Computed values

With transition-state theory on r²SCAN+rVV10, we obtain for the reaction CF3COOH → O2CCF3* + H* (opening one of the surface's Si-N bonds) on a-Si₃N₄ surface bearing 4.3 NH₂ groups and 4.3 NH groups per nm² (10 Pa gas pressure, 1.16 nm² cell) (remark: this method missed its lab check on sticking probabilities; its edge-sharing tetrahedra may be unusually reactive; one patch of a glass that a learned potential made; the product can fall back, so it assumes a further step that takes 1 s; the slab has a lower form; with estimated vibrations) a log₁₀ of the net reaction rate per surface site (s⁻¹) at 150 °C, side reactions ignored of 3.7, a log₁₀ of the net reaction rate per surface site (s⁻¹) at 250 °C, side reactions ignored of 0.5, a log₁₀ of the net reaction rate per surface site (s⁻¹) at 350 °C, side reactions ignored of -1.8 and a log₁₀ of the net reaction rate per surface site (s⁻¹) at 450 °C, side reactions ignored of -3.4.
Calculations on gaseous ReH3 (name: rhenium trihydride) with B2GP-PLYP-D3(BJ)//ωB97X-D3(BJ) (remark: not checked against measurements; a ground state's spin is unsure; the ion may have a lower form) yield an adiabatic electron affinity of 1.35 eV.
With LAK on r²SCAN geometries, we obtain for an O atom (bonded to 3 In; 2.70 Å from the defect) at interstitial H (charge -1; as H on metal; nearest metals In at 1.8 Å, In at 2.2 Å, In at 2.8 Å, In at 3.4 Å and In at 3.5 Å) in amorphous In2O3 (remark: such values missed their lab check; a learned potential made the glass; usually not the lowest form at this charge) a nuclear quadrupole coupling constant C_Q of ¹⁷O of 3.63 MHz.
Calculations on dissociative electron attachment to gas-phase P(CF₃)₂ forming CF₃⁻ and P(CF₃) with B2GP-PLYP-D3(BJ)//ωB97X-D3(BJ) (remark: not checked against measurements) yield a thermochemical reaction threshold ΔE(0 K) of 1.01 eV.
Calculations on a defect pair of a C dopant on an O site and a C dopant on an O site (C_O–C_O) in monoclinic HfO₂ (charge +1, at a 3-fold site of O, C1 symmetry, local vibrational mode: the only one, mainly a stretch of C-C) with r2SCAN meta-GGA yield a modal KE fraction on the other defect C of 0.51 and a mode kinetic energy fraction on one of the two defect C atoms of 0.49.
Calculations on the etch step Cl2(g) → Cl (on 1 O) + Cl (on 1 Sn) (Cl2 breaking its Cl-Cl bond) on bare (110) surface of rutile SnO₂ (in-plane cell area of 1.29 nm²) with RPBE//r²SCAN+rVV10 (remark: not checked against measurements; sensitive to the slab's thickness) yield an adsorption energy of the pre-reaction complex (negative if exothermic) of -0.04 eV and an E(product) − E(separated reactants) of -0.32 eV.
With transition-state theory on r²SCAN+rVV10, we obtain for the reaction Si-H + HF → Si-F + H2 of one molecule with one Si-H bond in a-SiCN:H with 39 at.% H (modeled as Si₃₆N₂₂C₂₈H₅₄) (cleavage of one 1.5 Å bond chosen for a low-lying transition state, between an attacked Si bonded to 1 H, 2 N and 1 C and a leaving H bonded to 1 Si) (remark: not checked against measurements; the glass is a bond-switching model; may be several orders of magnitude too high; the highest of 2 saddles; no tunnelling or back reaction) a log10 of the first-order rate constant in s⁻¹ at 25 °C for a molecule adjacent to the bond of -2.4 and a log₁₀ k_eff (effective rate per bond in s⁻¹, equilibrium with 1 bar gas, 25 °C) of -2.9.
Calculations on Fe on In's site in zinc-blende InAs [F-43m] with r²SCAN+rVV10 yield a number of singly occupied orbitals in the 0 charge state of 5 and a Fe local moment for q = 0 (PAW sphere) of 3.58 Bohr magnetons.
Calculations on randomly placed Ti atoms on Ta sites in TaC [Fm-3m] (2.9 per 100 lattice sites, or 6% of the Ta sites, atoms at rest, averaged over directions) with r²SCAN + Kubo-Greenwood on PBEsol geometries (remark: not checked against measurements; the extrapolation to zero broadening is over 20% unsure) yield a residual resistivity ρ0 of 0.94 uOhm cm and a residual resistivity per unit defect concentration of 0.33 μΩ cm per % of sites.
Calculations on the gas-phase reaction Al(N(CH3)2)F2 → Al(N(CH3)2)F + F with optB88-vdW//PBE0-D3(BJ) (remark: not checked against measurements) yield a reaction enthalpy ΔrH at T = 298 K of 653.0 kJ mol⁻¹.
Calculations on ZnO (P63mc) with Sn on 2.78% of the Zn sites (1.2×10²¹ cm⁻³) (periodic array of neutral dopants, at the undoped r2SCAN lattice, no spin-orbit coupling) with HSE06 on r²SCAN geometries (remark: not checked against measurements) yield a dopant-induced VB edge shift (host-core reference) of -0.020 eV, an unfolded spectral weight of the valence band maximum of 95 % and an atom-projected weight of Sn at the valence band edge EV of 0.1 %.
With r2SCAN meta-GGA, we obtain for an O atom (bonded to 3 In and 1 Zn; 2.74 Å from the defect) at an O vacancy holding one H (charge -1; as H on metal; the missing O was bonded to 1 In and 3 Zn; nearest metals Zn at 1.6 Å, Zn at 1.8 Å, In at 2.0 Å, Zn at 2.1 Å and Zn at 3.5 Å) in In-Ga-Zn oxide (amorphous, 1:1:4 metal atomic ratio) (remark: such values missed their lab check; a learned potential made the glass; it may ionize in a larger cell; metals trap two of the electrons, and in HSE06 such forms are almost never as stable as charge +1) a nuclear quadrupole coupling constant C_Q of ¹⁷O of 2.03 MHz and an electric field gradient asymmetry parameter of 0.81.